Computed values

Compound  Case  Theory  Remark  Result
reaction in which aqueous acid, as H₃O⁺, hydrolyzes the Ti–N bond of a TiF₃-NH₂ cluster mimicking an oxidized titanium nitride surface  reactants plus 3 explicit H2O, etchant conc. 1 M, hydrolysis route  r²SCAN-D4/SMD//B3LYP-D4  this method missed its lab check; includes the metal's uptake of water; the metal may hold too few waters  ΔG(separated reactants → reactant complex) at 25 °C -93.8 kJ mol⁻¹; ΔGTS relative to the free reactants for Ti–N bond scission at 25 °C -29.4 kJ mol⁻¹; relative free energy of the product complex (PC) at 25 °C, with the sum of the isolated reactants set to zero -126.5 kJ mol⁻¹
Si–Ge oxidation reaction between ClO⁻ and the SiH₃–GeH₃ molecular cluster model of SiGe in aqueous solution  3 additional explicit water molecules, 1 M etchant, single-step oxidation  PBE0-D3(BJ)/SMD//B3LYP-D4  this method missed its lab check  ΔG(separated reactants → reactant complex) at 25 °C 27.1 kJ mol⁻¹; Gibbs energy of the transition state relative to the separated reactants (Si-O forms, Ge-O forms, Si-Ge breaks and O-Cl breaks, 25 °C) 54.0 kJ/mol; relative free energy of the product complex (PC) at 25 °C, with the sum of the isolated reactants set to zero -364.2 kJ mol⁻¹
the aqueous cleavage of the Si-Si bond of Si(SiH3)(OH)2-SiH3 (a cluster model of silicon) by F⁻  no further explicit waters, etchant at 1 mol/L, associative path  ωB97M-V/C-PCM//B3LYP-D4  this method missed its lab check; with so few waters the separated reactants lie too high, so the etchant seems too reactive  ΔG(separated reactants → reactant complex) at 25 °C -38.8 kJ mol⁻¹; ΔG of TS1 for Si-F bond formation at 25 °C with respect to the separate reactants -24.3 kJ mol⁻¹; free energy of intermediate 1 (adduct) at 25 °C with respect to the separated reactants -53.3 kJ mol⁻¹; free energy of the second transition state (Si–Si bond breaking) with respect to the isolated reactants at 25 °C -51.4 kJ mol⁻¹; Gibbs energy of the 2nd intermediate with respect to the infinitely separated reactants at 25 °C (bond ruptured, new group attached to the centre) -60.7 kJ mol⁻¹; Gibbs energy ΔG of transition state 3 (hydrogen transfer step) with respect to infinitely separated reactants at 25 °C -54.0 kJ mol⁻¹
Sc-N bond breaking by H₃PO₄(aq) in ScN modeled as a Sc(OH)F(H₂O)-NHSc(OH)₂(H₂O) cluster  explicit solvation by 3 further H2O, 1 mol dm⁻³ etchant, mechanism in which the metal first coordinates the new ligand  ωB97M-V/C-PCM//B3LYP-D4  this method missed its lab check; includes the metal's uptake of water; the metal may hold too few waters; forms with a further bridge, which can be much lower, were left out  ΔG(separated reactants → reactant complex) at 25 °C -132.4 kJ mol⁻¹; ΔG of TS1 for Sc-O bond formation at 25 °C with respect to the separate reactants -122.2 kJ mol⁻¹; G(intermediate) − G(separated reactants) at 25 °C (bond intact, new non-aqua ligand on the metal) -178.3 kJ mol⁻¹; G_rel of transition state 2 (H transfer and Sc–N bond rupture, 25 °C, zero at the isolated reactants) -129.0 kJ mol⁻¹; relative free energy of the product complex (PC) at 25 °C, with the sum of the isolated reactants set to zero -240.1 kJ mol⁻¹
the aqueous cleavage of the Si-Si bond of Si(NH2)3-SiH3 (a cluster model of silicon-rich nitride) by OH⁻  3 further explicit waters, etchant at 1 mol/L, associative path  r²SCAN-D4/SMD//B3LYP-D4  this method missed its lab check  ΔG(separated reactants → reactant complex) at 25 °C 27.4 kJ mol⁻¹; ΔG of TS1 for Si-O bond formation at 25 °C with respect to the separate reactants 55.0 kJ mol⁻¹; free energy of intermediate 1 (adduct) at 25 °C with respect to the separated reactants 22.3 kJ mol⁻¹; free energy of the second transition state (Si–Si bond breaking) with respect to the isolated reactants at 25 °C 30.7 kJ mol⁻¹; Gibbs energy of the 2nd intermediate with respect to the infinitely separated reactants at 25 °C (bond ruptured, new group attached to the centre) -17.4 kJ mol⁻¹; Gibbs energy ΔG of transition state 3 (hydrogen transfer step) with respect to infinitely separated reactants at 25 °C -18.5 kJ mol⁻¹
the aqueous cleavage of the Si-N bond of SiF3-N(SiH3)2 (a cluster model of silicon nitride) by HF  4 further explicit waters, etchant at 1 mol/L, associative path  PBE0-D3(BJ)/SMD//B3LYP-D4  this method missed its lab check  ΔG(separated reactants → reactant complex) at 25 °C 37.1 kJ mol⁻¹; free energy of intermediate 1 (adduct) at 25 °C with respect to the separated reactants -2.3 kJ mol⁻¹; free energy of the hydrogen-transfer transition state TS2 with respect to the isolated reactants at 25 °C 20.7 kJ mol⁻¹; G_rel of intermediate 2 (adduct, 25 °C, reference: reactants at infinite separation) 14.1 kJ mol⁻¹; ΔG‡ for Si-O bond formation via TS3 measured from the separated reactants at 25 °C 28.3 kJ mol⁻¹; Gibbs energy ΔG at 25 °C of the third intermediate (an adduct) referenced to infinitely separated reactants -18.3 kJ mol⁻¹
F⁻-induced cleavage of the Si-C bond of Si(OH)₃-C₆H₅ in water (cluster model of an as-deposited or plasma-treated low-k film)  3 additional explicit water molecules, 1 M etchant, associative mechanism  r²SCAN-D4/SMD//B3LYP-D4  this method missed its lab check  ΔG(separated reactants → reactant complex) at 25 °C 8.6 kJ mol⁻¹; ΔG of TS1 for Si-F bond formation at 25 °C with respect to the separate reactants 47.1 kJ mol⁻¹; ΔG(separated reactants → intermediate adduct) at 25 °C 31.5 kJ mol⁻¹; Gibbs energy at 25 °C of the second activated complex (Si–C bond scission and 2 hydrogen transfers) taking the separated reactants as zero 119.9 kJ mol⁻¹; relative free energy of the product complex (PC) at 25 °C, with the sum of the isolated reactants set to zero -78.9 kJ mol⁻¹
aqueous H2O attack, assisted by H₃PO₄, on the Si-O bond of the Si(CH₂CH₂CF₃)(CH₃)₂-OSiH₃ cluster (silylated oxide or low-k film model)  with 3 extra water molecules treated explicitly, 1 mol L⁻¹ etchant, direct pathway involving no adduct  ωB97M-V/SMD//B3LYP-D4  this method missed its lab check  ΔG(separated reactants → reactant complex) at 25 °C 22.5 kJ mol⁻¹; Gibbs free energy of the transition state (Si–O formation, Si–O cleavage and 2 H transfers) relative to the separated reactants at 25 °C 102.1 kJ mol⁻¹; relative free energy of the product complex (PC) at 25 °C, with the sum of the isolated reactants set to zero 34.7 kJ mol⁻¹
Si–Si bond scission in SiHF₂-SiH₃ (Si cluster model) by aqueous F⁻ in the presence of NH₄⁺  reactants plus 3 explicit H2O, preformed etchant complex conc. 1 M, associative mechanism  r²SCAN-D4/SMD//B3LYP-D4  this method missed its lab check  ΔG(separated reactants → reactant complex) at 25 °C 19.7 kJ mol⁻¹; Gibbs energy of the first transition state relative to the separated reactants (Si-F forms and Si-O forms, 25 °C) 52.4 kJ/mol; free energy of intermediate 1 (adduct) at 25 °C with respect to the separated reactants 15.3 kJ mol⁻¹; free energy of the second transition state (Si–Si bond breaking) with respect to the isolated reactants at 25 °C 53.2 kJ mol⁻¹; Gibbs energy of the 2nd intermediate with respect to the infinitely separated reactants at 25 °C (bond ruptured, new group attached to the centre) 29.2 kJ mol⁻¹; relative free energy of the product complex (PC) at 25 °C, with the sum of the isolated reactants set to zero -131.0 kJ mol⁻¹
Si–Si bond breaking by HF attack on Si(SiH₃)(OH)₂-SiH₃ in water (cluster model for Si)  2 additional explicit water molecules, 1 M etchant, associative mechanism  PBE0-D3(BJ)/SMD//B3LYP-D4  this method missed its lab check  ΔG(separated reactants → reactant complex) at 25 °C 14.3 kJ mol⁻¹; Gibbs free energy of the first transition state (Si-F bond formation and 2 H transfers) relative to the separated reactants at 25 °C 59.4 kJ mol⁻¹; ΔG(separated reactants → intermediate adduct) at 25 °C 55.2 kJ mol⁻¹; Gibbs energy at 25 °C of the second activated complex (Si–Si bond scission and 2 hydrogen transfers) taking the separated reactants as zero 82.4 kJ mol⁻¹; relative free energy of the product complex (PC) at 25 °C, with the sum of the isolated reactants set to zero -95.6 kJ mol⁻¹
the aqueous cleavage of the Al-O bond of Al(OH)2(H2O)-OAl(OH)2(H2O) (a cluster model of Al2O3) by oxalic acid  3 further explicit waters, etchant at 1 mol/L, a path on which the metal first binds the new group  r²SCAN-D4/SMD//B3LYP-D4  this method missed its lab check; includes the metal's uptake of water; the metal may hold too few waters; forms with a further bridge, which can be much lower, were left out  ΔG(separated reactants → reactant complex) at 25 °C -60.2 kJ mol⁻¹; ΔG of TS1 for Al-O bond formation at 25 °C with respect to the separate reactants -24.0 kJ mol⁻¹; Gibbs energy change at 25 °C from the separated reactants to the first intermediate (bond uncleaved, metal bearing a new group other than water) -66.4 kJ mol⁻¹; Gibbs energy at 25 °C of the second transition state, where the aluminum–oxygen bond forms, referenced to infinitely separated reactants -40.8 kJ mol⁻¹
Si(OH)₃–CH₃ + H₃O⁺(aq) (Si–C acid hydrolysis, low-k OSG cluster model)  microsolvated by 2 additional H2O, c(etchant) = 1 mol/L, dissociative path  r²SCAN-D4/SMD//B3LYP-D4  this method missed its lab check; probably too high, as the hydronium must stay beside the bond  ΔG(separated reactants → reactant complex) at 25 °C 19.3 kJ mol⁻¹; Gibbs energy of the first transition state relative to the separated reactants (Si-C breaks and H transfer, 25 °C) 149.5 kJ/mol; Gibbs energy of the first intermediate relative to the separated reactants (with the bond broken and nothing in its place, 25 °C) 115.3 kJ/mol; Gibbs free energy of the second intermediate (bond cleaved, nothing in its place) relative to the separated reactants at 25 °C 124.6 kJ mol⁻¹; ΔG(separated reactants → TS3, 25 °C) for Si–O formation coupled with 2 H transfers 137.1 kJ mol⁻¹; relative free energy of the product complex (PC) at 25 °C, with the sum of the isolated reactants set to zero -61.1 kJ mol⁻¹